DFT results

compound; symmetry; case; functional; remark; result
K2PtC2; P-3m1; -; PET-OMat-S (machine-learned potential); -; volume per atom 25 A^3/atom
Ga2InAl2N5; Cm; -; GGA-PBEsol; -; volume per atom 10 A^3/atom
ordered In0.5Ga0.5Se; P-3m1; two-dimensional (2D) nanosheet, 1-layer slab; PBE+D3(BJ); -; energy of cleavage 0.3 J m⁻²
Ni2CuSn; Ama2; -; BLYP; doubtful: it includes the strain energy of another functional's geometry; formation energy per atom 0.1 eV per atom
LiMgH3; R3c; (11-20) surface, 9.9 Å thick film; LDA; doubtful: it includes the strain energy of another functional's geometry; surface energy 0.8 J m⁻²
NbMoS2Se2; P-6m2; neutral Mo antisite on the Se site, calculated in a cell of 24 atoms; rev-vdW-DF2; -; "average outward displacement of the defect's nearest neighbors -0.191 angstrom; max. displacement of host atoms 0.233 angstrom"
YCoGa5; P4/mmm; Sr at the Y position, substitution level 1/4; GGA-PBE; -; "cell length a 4.253 angstrom; c 6.888 angstrom; average bond length at the dopant site (12 nearest neighbors) 3.052 angstrom; atomic volume change ΔΩ/Ω0 2.074 %"
Sc3In2AlN6; C2/m; (100) surface, 9.5 Å thick film; revPBE; doubtful: it includes the strain energy of another functional's geometry; surface energy 1.7 J m⁻²
monoclinic BaBiO3; C2/m; -; GGA-PBE; -; electronic DOS in a window of about ±0.4 eV centered on the Fermi energy 0.069 states/eV per atom
InAlO3; Cm; neutral In antisite on the Al site (6-fold site), 30-atom simulation cell, with respect to the elemental phases; revPBE+D3(BJ); doubtful: it includes the strain energy of another functional's geometry; formation energy 3.8 eV
Nb2MoSi6; C222; -; GGA-PBEsol; -; electronic DOS in a window of about ±0.4 eV centered on the Fermi energy 0.325 states/eV per atom
Y4C4I3Br; -; two-dimensional (2D) nanosheet; revPBE; doubtful: it includes the strain energy of another functional's geometry; ΔE_mix vs. isostructural 2D YCBr and 2D YCI 0.809 meV/atom
Ni2Cu3; I4/mmm; (110) surface, 7.0 Å thick film; MACE-MPA-0 (machine-learned potential); -; surface energy 1.8 J m⁻²
ScNi2; Fd-3m; -; r²SCAN; -; electronic DOS in a window of about ±0.4 eV centered on the Fermi energy 0.756 states/eV per atom
BiSbSe2Te; R3m; sheet, 3 layers; PBE+D3(BJ); -; energy of cleavage 0.4 J m⁻²
RbAgF3; I4/mcm; Cs at the Rb position, substitution level 1/6; GGA-PBEsol; -; substitutional energy -0.1 eV